Fe4Sn6Y [I-42m, No. 121], (001) slab, 4.7 Å thick film; PBEsol+DMFT; largest persistent d-electron local moment in the paramagnet 2.433 μB; largest instantaneous d-electron local moment 2.676 μB
Al4NP3 [Cm, No. 8], oxygen at the nitrogen position (O_{N}), doped with 16.7% oxygen; r²SCAN; lattice parameter a 12.15 Å; b-axis lattice constant 3.730 Å; unit-cell edge length c 6.356 Å; per-atom volume change ΔV/V_0 0.954 %
IrPtRhY3Zn3 [P3, No. 143], palladium at the rhodium position (Pd_{Rh}), 1-in-6 replacement; HISS; electronic DOS in a window of about ±0.4 eV centered on the Fermi energy 0.444 states/eV per atom
Cs2GaLi3O4 [Ibam, No. 72], nickel at the lithium position (Ni_{Li}) (site 2 of 2), 1-in-12 replacement; vdW-DF-cx; net magnetic moment of the simulation cell (spin only) 1 μB; max. atomic spin moment m_s 0.854 μB
Ag5Pd3 [Cmmm, No. 65], gold at the silver position (Au_{Ag}) (site 2 of 3), 1-in-20 replacement; r²SCAN; electronic DOS in a window of about ±0.4 eV centered on the Fermi energy 0.351 states/eV per atom
TiSnS4 [Imma], (110) surface, 5.0 Å film; WC; conduction band minimum below the vacuum level 5.18 eV
BiCuO2 [P-1, No. 2]; DD-r2SCANH; calculated maximum gap around the Fermi energy 2.343 eV; calculated gap between the highest occupied and lowest unoccupied levels 2.343 eV
Hf4Ru3Ir [I4/mmm], (100) surface, 11.4 Å film; HSE; electronic DOS in a window of about ±0.2 eV centered on the Fermi energy 0.369 states/eV per atom
InSbTe2 [R-3m, No. 166], (10-10) slab, 6.4 Å thick film; HISS; conduction band minimum below the vacuum level 4.58 eV
theta-TaN [P-6m2], H substituting for N, 1 in 18; HISS; electronic DOS in a window of about ±0.4 eV centered on the Fermi energy 0.164 states/eV per atom
Sr2Pt4Si3 [I-4m2]; r²SCAN; electronic DOS in a window of about ±0.2 eV centered on the Fermi energy 0.564 states/eV per atom
keatite (SiO2) [P43212], Se substituting for O (site 1 of 3), 1 in 24; r²SCAN (remark: doubtful: the cell isn't fully relaxed); substitution energy E_sub 4.40 eV